{"compound": "ScInAl2N4", "space_group": "P-4m2", "system": "at 5 GPa", "method": "r2SCAN", "change in volume [%]": -2.686}
{"compound": "cubic Ti6PdPt intermetallic", "space_group": "Pm-3, No. 200", "system": "+0.75% biaxial strain in the (110) plane", "method": "r2SCAN", "density of states within about 0.2 eV of the Fermi level [states/eV per atom]": 1.220, "energy relative to the unstrained cell [meV/atom]": 1.061, "mean in-plane stress, positive in tension [GPa]": 1.425}